DFT results

Ge1 Mn4 (I4/m) / a learned potential / relative energy of the lowest competing CSP structure (this crystal = 0, both MLIP-relaxed) -29 meV/atom
Co8P (I4/mmm) / a learned potential / relative energy of the lowest competing CSP structure (this crystal = 0, both MLIP-relaxed) -43 meV/atom
Mg2NiSi (P63/mmc) / a learned potential / relative energy of the lowest competing CSP structure (this crystal = 0, both MLIP-relaxed) -107 meV/atom
Pt2SnSi (Pmn21) / a learned potential / relative energy of the lowest competing CSP structure (this crystal = 0, both MLIP-relaxed) -4 meV/atom